DFT results

[r²SCAN+rVV10] lithium aluminum telluride in #122, temperature: 300: largest eigenvalue of κ_lat (r2SCAN, phonon BTE, T = 300 K) = 7.51 W/m·K, isotopically pure average lattice thermal conductivity at 300 K (r2SCAN, BTE) = 6.51 W/m·K, four-phonon scattering rate of heat-carrying phonons normalized to their total rate at 300 K (Boltzmann equation, r2SCAN functional) = 15.6 %, phonon MFP at 50% of cumulative κL at 300 K from the Boltzmann transport equation with r2SCAN = 77.5 nm, κL along a at 300 K (BTE, r2SCAN) = 5.61 W/m·K, BTE-calculated b-direction phonon thermal conductivity κph at 300 K in r2SCAN = 5.61 W/m·K